ordered Hf0.5Ti0.5SiO4 in #47 / DFT (r2SCAN) / volume: 9.7 Å³/atom
NiAgAl2 in #160 / DFT (PBE) / ΔHf: -0.08 eV/atom
HfTi2Si3C6 in #157 / MACE-MPA-0 (machine-learned potential) / ΔHf: -0.12 eV/atom
ZrGeO4 in #65 / DFT (r2SCAN) / lowest Γ-point phonon frequency excluding acoustic modes (imaginary reported as negative): 129.7 cm-1